DFT results

With r2SCAN, we obtain for Al(Ti)⁰ (15-fold site) in AlTi3O (No. 63) (periodic cell with 30 atoms) a near-Fermi-level density of states (DOS, window half-width ≈ 0.4 eV) of 0.572 states/eV per atom.
With PBEsol, we obtain for Ta substituting for Hf (site 2 of 2) in Hf3Ti2N5 (I4/mmm) (1 in 15) a near-Fermi-level density of states (DOS, window half-width ≈ 0.4 eV) of 0.385 states/eV per atom.